First-principles data

According to r²SCAN, Cu3Au-type HfIr₃ has a formation energy of -0.84 eV per atom.
At the HSE06 level, cubic Cu₂Sn in Fm-3m, no. 225 shows a formation energy of 0.21 eV per atom.
At the LDA level, SrSe4 in Cmmm shows a formation energy of -0.68 eV per atom.
According to optB86b-vdW, orthorhombic TaTi₂Ni₆Al₃ in Immm, no. 71 (remark: doubtful: it includes the strain energy of another functional's geometry) has a formation energy of -0.58 eV per atom.